{"compound": "tin(II) oxide", "space_group": "P63mc", "method": "r2SCAN+rVV10", "remark": "doubtful: it includes the strain energy of another functional's geometry", "energy per atom referenced to the Cmc21 structure [meV per atom]": 421.6}